With r²SCAN, we obtain for KFe2As2 [No. 139] a net magnetization of 0.00 μB per atom.
With r2SCANh, we obtain for double perovskite Ba2CaTeO6 a net magnetization of 0.00 μB per atom.
Calculations on Sm3NiSi2 [No. 62] with r²SCAN (remark: 4f moments left out; the magnetic order is undecided) yield a net magnetization of 0.16 μB per atom.
Calculations on Pb2Bi2Se5 [No. 164] with vdW-DF-cx yield a net magnetization of 0.00 μB per atom.
With r2SCAN+rVV10, we obtain for Ba2MgIn3 [Cm] a net magnetization of 0.00 μB per atom.
Calculations on Zn5TeSe4 [No. 119] with r²SCAN yield a net magnetization of 0.00 μB per atom.
With r2SCANh, we obtain for zeolite ABW-type LiZnAsO4·H2O a net magnetization of 0.00 μB per atom.
Calculations on Zr4NiRu3 [No. 229] with r²SCAN yield a net magnetization of 0.00 μB per atom.
With r²SCAN, we obtain for Ba3NbO6 [No. 1] (remark: the magnetic order is undecided) a net magnetization of 0.10 μB per atom.
Calculations on Y2CF2 [No. 164] with r²SCAN yield a net magnetization of 0.00 μB per atom.
With r2SCAN+rVV10, we obtain for Tl4As2S5 [No. 8] a net magnetization of 0.00 μB per atom.
Calculations on SrIrO4 [No. 15] with r²SCAN yield a net magnetization of 0.00 μB per atom.
With r2SCAN+U, we obtain for Zn2Ti3O8 [No. 186] a net magnetization of 0.00 μB per atom.
With r2SCAN+rVV10, we obtain for Li4BeCl6 [No. 9] a net magnetization of 0.00 μB per atom.
With r²SCAN, we obtain for Ba2MgSn6 [No. 164] a net magnetization of 0.00 μB per atom.
With GGA-PBEsol, we obtain for Ni7Ir [No. 225] a net magnetization of 0.53 μB per atom.
Calculations on Ba3ScTe5 [No. 193] with r2SCAN+rVV10 yield a net magnetization of 0.00 μB per atom.
With r²SCAN, we obtain for HfCu4Cd [No. 216] a net magnetization of 0.00 μB per atom.
With r²SCAN, we obtain for Cd3BeTe4 [No. 215] a net magnetization of 0.00 μB per atom.
With r2SCAN+U, we obtain for Ag2CuGeO4 [C2/m] (remark: the magnetic order is undecided) a net magnetization of 0.12 μB per atom.
With HSE, we obtain for Mg5CdS6 [No. 12] a net magnetization of 0.00 μB per atom.
With r2SCAN+rVV10, we obtain for Ag2In2Te3Se [C2] a net magnetization of 0.00 μB per atom.
With r2SCAN+rVV10, we obtain for La3TiO [No. 221] a net magnetization of 0.00 μB per atom.
Calculations on FeNb3Se6 [P6322] with r²SCAN yield a net magnetization of 0.00 μB per atom.
Calculations on B20 osmium monosilicide with r²SCAN yield a net magnetization of 0.00 μB per atom.
With HSE, we obtain for Sr3P2O2S6 [No. 164] a net magnetization of 0.00 μB per atom.
Calculations on CaFe2O4-type BaLa2O4 with HSE yield a net magnetization of 0.00 μB per atom.
Calculations on cristobalite-type boron arsenate with r²SCAN yield a net magnetization of 0.00 μB per atom.
With HSE, we obtain for CuAlTeSe [Cc] a net magnetization of 0.00 μB per atom.
With r²SCAN, we obtain for Ce4Ge5Si2 [No. 8] (remark: the magnetic order is undecided) a net magnetization of 0.00 μB per atom.
With r²SCAN, we obtain for UGa2 [No. 191] a net magnetization of 0.00 μB per atom. In the lab, it shows a saturation moment per atom of 0.903 μB (hexagonal, single crystal, 4.2 K, easy direction).
Calculations on AgCdSeF [Pmma] with r²SCAN yield a net magnetization of 0.00 μB per atom.